The (015) surface of RhIr2 (Immm) was studied in r²SCAN, where its surface energy equals 2.69 J/m².

The (112) surface of Rb2SeCl4 (I4/mmm) was studied in r²SCAN, where its surface energy equals 0.13 J/m².